Compound  Case  Method  Remark  In 1s XPS binding energy shift (initial-state approximation) referenced to the mean of all In sites in the defect-free film [eV]  In 1s BE shift (initial state only, same atom, defective minus pristine) [eV]
reduced-density amorphous InGaZnO4 (ρ = 5.24 g cm⁻³)  In atom (bonded to 4 O; 3.17 Å from the defect) at interstitial H (charge -1; as H on metal; nearest metals In at 1.8 Å, Zn at 2.0 Å, Zn at 2.4 Å, Zn at 2.5 Å and In at 3.2 Å)  r²SCAN  not checked against measurements; a learned potential made the glass; usually not the lowest form at this charge; without the cell's charged background, about 0.2 eV higher per unit of positive charge; with the core hole its sign may differ  -0.11  -0.13